At the DFT-PBE level, Li2CdSiTe4 (I-4, #82) shows an elastic constant C13 of 21.73 GPa, an elastic constant C33 of 35.45 GPa and an elastic constant C44 of 15.54 GPa.
According to rev-vdW-DF2, TaSiCSn (Pmm2, #25) (remark: doubtful: it includes the strain energy of another functional's geometry) has a formation energy of 0.63 eV per atom.
At the DFT-PBE level, Pd3Ru2PtSi3 (Amm2, #38) (biaxial ε∥ = -1%, (001) plane) shows a density of states within about 0.2 eV of the Fermi level of 0.576 states/eV per atom, an energy relative to the unstrained cell of 1.623 meV/atom and a mean in-plane stress, positive in tension of -1.754 GPa.
According to DFT-PBE, Pb2GeSe3 (P-3m1, #164) has a calculated smallest direct gap of 0.256 eV.
According to GFN1-xTB (tight binding), fcc wolfram (remark: doubtful: the cell is unstable against strain in DFT) has an elastic constant C11 of 282.9 GPa, an elastic constant C12 of 287.4 GPa and an elastic constant C44 of 80.72 GPa.
In the lab, GaSb (zincblende, F-43m) shows a density of 5.63 g/cm³ (300 K). According to DFT-PBEsol, gallium(III) antimonide (GaSb) (R-3m, #166) has a lattice constant a of 3.234 Å, a lattice constant c of 15.18 Å, a density of 6.936 g/cm³, a mean distance to the nearest neighbour of 3.145 Å and a shortest distance from Ga to another atom of 3.145 Å.
According to DFT-PBEsol, TaNbVSi6 (P2, #3) has a calculated band gap of 0.00 eV.
At the DFT-PBEsol level, NaLaSn2O6 (P4/mmm, #123) shows a formation energy of -2.15 eV per atom.
At the PET-OMat-S (machine-learned potential) level, HfPb4Ge5 (I-4, #82) shows a lowest optical phonon at the zone centre (negative if imaginary) of 28.63 cm⁻¹.
According to BLYP+SOC, CdIn2 (Fm-3m, #225) has a density of states within about 0.2 eV of the Fermi level of 0.459 states/eV per atom.
According to r2SCAN+rVV10, CuSn3O4 (P4mm, #99) (6 GPa) has a volume of 14.5 Å³ per atom.
According to DFT (r2SCAN), Li4SrSe2Cl2 (P4/mmm, #123) has a mean electron effective mass of 0.72 electron masses.
According to DFT-PBE, MgCuN (F-43m, #216) has a lattice constant a of 5.160 Å, a density of 4.925 g/cm³ and a mean distance to the nearest neighbour of 2.234 Å.
According to DFT-PBEsol, a free-standing 2D crystal of nickel dibromide (NiBr2) (in-plane uniaxial ε = -1%, ⊥ shortest lattice translation) has an electron affinity of 5.15 eV.
According to DFT-PBE, WVSeTe3 (P3m1, #156) (lattice fixed to that of WMoSeTe3) has a calculated band gap of 0.00 eV.
According to BLYP, HfTi3 (P4/mmm) has a lowest optical phonon at the zone centre (negative if imaginary) of 90.02 cm⁻¹.
At the DFT-PBEsol level, Nb2AsP (Imm2) (remark: doubtful) shows a density of states within about 0.2 eV of the Fermi level of 0.173 states/eV per atom and a mean Fermi velocity of 3.134 10⁵ m/s.
At the CHGNet 0.3.0 (machine-learned potential) level, cubic perovskite caesium lead iodide shows a lowest optical phonon at the zone centre (negative if imaginary) of -53.57 cm⁻¹.
According to WC, ordered Nb0.5Ta0.5 (R-3m, #166) has a formation energy of 0.30 eV per atom.
Measurements on ZnS (F-43m) find a formation enthalpy of -205.98 kJ/mol (sphalerite, 298.15 K). According to DFT-PBEsol, zinc-blende ZnS has a formation energy of -0.82 eV per atom.
According to PBE+D3(BJ), InGa5N6 (Cm, #8) has a hole mass (harmonic mean over directions) of 0.389 m_e.
According to DFT-PBE, zinc-blende Si0.5Ge0.5 (F-43m, #216) has a formation energy of 0.03 eV per atom.
According to PBE+U, CrNbF6 (I4/mmm, #139) (biaxial ε∥ = +4.5%, (001) plane) has a largest spin moment on one atom of 3.628 μB, an energy relative to the unstrained cell of 42.57 meV/atom and a mean in-plane stress, positive in tension of 7.450 GPa.
According to DFT-PBEsol, AlLuO3 (P3m1, #156) has a formation energy of -3.08 eV per atom.